{"formula": "Cd₂Sc₂Al₃Mg", "sg": "Immm", "xc": "r2SCAN-L", "ΔH_f [eV atom⁻¹]": -0.25}
{"formula": "HfZr2TiS4O4", "sg": "C2", "xc": "PBEsol", "ΔH_f [eV atom⁻¹]": -2.22}
{"formula": "Rh₃TiHfY", "sg": "I4/mmm", "xc": "PBEsol", "ΔH_f [eV atom⁻¹]": -0.80}
{"formula": "PdZnPu", "sg": "Imma", "xc": "PBEsol", "ΔH_f [eV atom⁻¹]": -0.52}
{"formula": "Cr8Sn", "sg": "I4/mmm", "xc": "r2SCAN", "remark": "doubtful: the reference from which the result counts may be unsound", "ΔH_f [eV atom⁻¹]": 0.39}
{"formula": "Zr3NbTa2Au4", "sg": "Amm2", "xc": "PET-MAD-S 1.6 (machine-learned potential)", "ΔH_f [eV atom⁻¹]": -0.34}
{"formula": "Zn₃Cd₂S₄Se", "sg": "Imm2", "xc": "PET-OMat-S (machine-learned potential)", "ΔH_f [eV atom⁻¹]": -0.72}
{"formula": "ZnIrLa", "sg": "P6̄m2", "xc": "HSE06", "remark": "doubtful: it includes the strain energy of another functional's geometry", "ΔH_f [eV atom⁻¹]": -0.58}
{"formula": "cobalt(II) selenide (CoSe)", "sg": "R3̄m", "xc": "rMS-RPBEl", "remark": "doubtful: it includes the strain energy of another functional's geometry", "ΔH_f [eV atom⁻¹]": -0.05, "expt.": "CoSe (P63/mmc): formation enthalpy = -14.6 kcal/mol (298 K)"}
{"formula": "Au₂Pt₂La", "sg": "Immm", "xc": "PBEsol", "ΔH_f [eV atom⁻¹]": -0.53}
{"formula": "RhIr₂Cr", "sg": "Ama2", "xc": "PBEsol", "ΔH_f [eV atom⁻¹]": -0.21}
{"formula": "In₄Sc₄Y₅", "sg": "I4/m", "xc": "r2SCAN", "ΔH_f [eV atom⁻¹]": -0.45}